DFT results

vdW-DF2 gives YSc<sub>3</sub>Ge<sub>8</sub> [#21] a DOS within ~0.4 eV of E<sub>F</sub> of 0.429 states/eV per atom.

GFN1-xTB (tight binding) gives WTiMo2Se8 [Pmm2] (remark: doubtful: it relaxed to a cell whose proportions differ from the given one's by over 8%) a DOS within ~0.4 eV of E<sub>F</sub> of 0.479 states/eV per atom.

MS2 gives Si<sub>5</sub>C [#164] a DOS within ~0.4 eV of E<sub>F</sub> of 0.051 states/eV per atom.

r2SCAN+rVV10 gives PdCu<sub>3</sub> [#194] a DOS within ~0.4 eV of E<sub>F</sub> of 0.322 states/eV per atom.

r2SCAN+D3(BJ) gives Sr<sub>2</sub>Cu<sub>3</sub>Se<sub>2</sub>O<sub>2</sub> [#139] (remark: doubtful: a missing or small moment may come from starting with too little spin, or none) a DOS within ~0.4 eV of E<sub>F</sub> of 0.272 states/eV per atom.

r2SCAN predicts that the point defect Pb<sub>Ga</sub> in MgIr<sub>4</sub>Zn<sub>2</sub>Ga [#123] (sublattice concentration 1/4) has a DOS within ~0.4 eV of E<sub>F</sub> of 0.443 states/eV per atom.

HSE06 predicts that the point defect V<sub>Co</sub><sup>0</sup> (12-fold site) in Co<sub>7</sub>P<sub>4</sub> [#187] (33-atom simulation cell) has a DOS within ~0.4 eV of E<sub>F</sub> of 0.232 states/eV per atom, a spin polarization around the Fermi energy of 21.31 %, a total magnetic moment per cell of 12.47 μB and a maximum site-projected spin moment of 1.469 μB.

HSE03 predicts that the point defect H<sub>i</sub><sup>0</sup> in La<sub>2</sub>Pd<sub>3</sub>Ga<sub>4</sub>Sn [#115] (30-atom simulation cell) has a DOS within ~0.4 eV of E<sub>F</sub> of 0.429 states/eV per atom.

v2-sregTM gives Ti<sub>3</sub>Ru<sub>2</sub>Sn<sub>3</sub> [#189] a DOS within ~0.4 eV of E<sub>F</sub> of 0.573 states/eV per atom.

PBEsol gives the point defect C<sub>N</sub> (next to 2 Mg and 4 Zr) in MgZr<sub>4</sub>N<sub>5</sub> [#87] (sublattice concentration 1/15) a DOS within ~0.4 eV of E<sub>F</sub> of 0.222 states/eV per atom.

PBEsol gives the point defect La<sub>Sc</sub> in Sc<sub>3</sub>Ir<sub>2</sub>Ga<sub>3</sub> [#157] (sublattice concentration 1/9) (remark: doubtful: it relaxed to a cell whose proportions differ from the given one's by over 8%) a DOS within ~0.4 eV of E<sub>F</sub> of 0.613 states/eV per atom.

r2SCAN gives rock-salt InAs (remark: doubtful) a DOS within ~0.4 eV of E<sub>F</sub> of 0.416 states/eV per atom.

r2SCAN gives the point defect N<sub>C</sub> in Ti<sub>3</sub>AuC [#63] (sublattice concentration 1/6) a DOS within ~0.4 eV of E<sub>F</sub> of 0.699 states/eV per atom.

GAM gives Co substituting for Ta in TaSi2 [P3112] (1 in 9) a DOS within ~0.4 eV of E<sub>F</sub> of 0.318 states/eV per atom.

HSE06 gives the point defect V<sub>Rh</sub><sup>0</sup> (12-fold site) in Rh<sub>3</sub>Ge<sub>2</sub> [#164] (30-atom simulation cell) (remark: doubtful) a DOS within ~0.4 eV of E<sub>F</sub> of 0.242 states/eV per atom.

PBEsol predicts that the point defect C<sub>i</sub><sup>0</sup> in Cu<sub>7</sub>Zn [#225] (32-atom simulation cell) has a DOS within ~0.4 eV of E<sub>F</sub> of 0.300 states/eV per atom.